Calculated properties

| compound | system | theory | shortest nonbonded distance from adsorbate Cl to surface F [Å] |
|---|---|---|---|
| SiMe3Cl adsorbed on fluorinated MgO(111), with 13.1 bridging F per nm² | molecular adsorbate, areal density 1.09 nm⁻² | r2SCAN+rVV10 | 3.26 |